[DFT (r2SCAN)] Na2Bi (P6/mmm): formation energy = -0.41 eV atom⁻¹
[HSEsol] CdZnTe2 (P-4m2): formation energy = -0.55 eV atom⁻¹
[DFT (r2SCAN)] TiNb2C3 (P-3m1): formation energy = -0.77 eV atom⁻¹
[r2SCANh] PbS2O7 (C2/c): formation energy = -1.43 eV atom⁻¹
[hybrid DFT (HSE06)] Fe3O4 (Imma): formation energy = -1.73 eV atom⁻¹ [observed: Fe3O4 (magnetite, Fd-3m): formation enthalpy -1118.4 kJ/mol (298.15 K)]
[DFT (r2SCAN)] SrCd4 (I4/mmm): formation energy = -0.24 eV atom⁻¹
[DFT-PBE] ZrO2 (Cmcm): formation energy = -3.29 eV atom⁻¹ [observed: ZrO2 (α, monoclinic, P21/c): formation enthalpy -263.04 kcal/mol (single crystal, 298.15 K)]
[r2SCAN+rVV10] KBrO3 (R3m): formation energy = -0.72 eV atom⁻¹ [observed: formation enthalpy -360.2 kJ/mol (298 K)]
[DFT-PBE] Zr3Al (Pm-3n): formation energy = -0.25 eV atom⁻¹
[DFT (r2SCAN)] TaNiIr2 (P4/mmm): formation energy = -0.57 eV atom⁻¹
[DFT (r2SCAN)] Li7Ni2As3 (P3m1): formation energy = -0.59 eV atom⁻¹
[DFT (r2SCAN)] CaCuSb (P6_3/mmc): formation energy = -0.79 eV atom⁻¹
[DFT (r2SCAN)] Fe(OH)2Cl·H2O (P1): formation energy = -1.12 eV atom⁻¹
[r2SCAN+U+rVV10] Cs3Mn4Sb2Cl17 (P-3m1): formation energy = -1.63 eV atom⁻¹
[r2SCAN+rVV10] BaFe2O4 (P6_322): formation energy = -2.18 eV atom⁻¹
[r2SCAN+rVV10] Fr2CdSnPo4 (Fddd): formation energy = -0.62 eV atom⁻¹